First-principles data

tetragonal Ru2PtCuAl2 (110) (P4/mmm), d_slab = 8.5 Å / PBEsol / density of states within about 0.2 eV of the Fermi level 0.921 states/eV per atom
monoclinic MgMnBi2S4Cl2 (010) (C2/m), d_slab = 3.8 Å / r2SCAN+rVV10 (remark: not the ground state) / ionization energy 5.88 eV
Sc2TiNbGe2 (P-4m2), (001) surface, 22.0 Å film / r²SCAN / work function 2.81 eV
tetragonal Ru2CoNi2Al5 (P4/mmm) / r²SCAN / formation energy -0.68 eV per atom
monoclinic ordered InP0.125As0.875 (Pm), neutral phosphorus-on-arsenic antisite defect (PAs) (site 2 of 7), supercell of 32 atoms / PBEsol / calculated gap between filled and empty levels 0.000 eV
monoclinic InVO4 (C2/m), Hf substituting for V (site 1 of 2), 1 in 4 / HSE06 / calculated widest gap near the Fermi level 2.345 eV / calculated gap between filled and empty levels 2.345 eV / net spin moment of the cell 1 μB / largest spin moment on one atom 0.496 μB
half-Heusler NaCdAs / HSE06 (remark: doubtful: it includes the strain energy of another functional's geometry) / formation energy -0.43 eV per atom
triclinic SrPtAu11 (P-1), nickel incorporated on the gold sublattice (NiAu) (next to 11 Au, 1 Pt and 1 Sr), 1 in every 22 substituted / PBEsol / density of states within about 0.4 eV of the Fermi level 0.404 states/eV per atom
monoclinic ordered Hf0.75Ti0.25S1.75Se0.25 (Cm), neutral selenium-on-sulfur antisite defect (SeS) (site 3 of 7), supercell of 36 atoms / r2SCAN+D3(BJ) / mean outward shift of the defect site's first shell of neighbours 0.028 Å / largest shift of a host atom 0.041 Å
alpha-Ti3C2Si, platinum incorporated on the titanium sublattice (PtTi) (3-fold site), 1 in every 24 substituted / HSE06 / density of states within about 0.4 eV of the Fermi level 0.263 states/eV per atom
trigonal SrNi2F6 (P-31m) / r2SCAN+rVV10 (remark: doubtful: it includes the strain energy of another functional's geometry) / formation energy -2.92 eV per atom
orthorhombic ordered Ga0.5Al0.5Sb (100) (Pmn21), d_slab = 8.7 Å / LAK / ionization energy 5.08 eV
orthorhombic Hf4InC2Te (Amm2) / PBEsol / density of states within about 0.4 eV of the Fermi level 0.248 states/eV per atom
PdRb2O2 (Cmc2_1), K dopant on a Rb site (4-fold site), 1 out of 12 / HSE06 / calculated widest gap near the Fermi level 3.106 eV / calculated gap between filled and empty levels 3.106 eV
HfSbS4, two-dimensional structure / HSEsol / work function 5.89 eV
monoclinic Co2Pd4Ni5 (C2/m) / r²SCAN / mean distance from Co to its 12 nearest neighbours 2.548 Å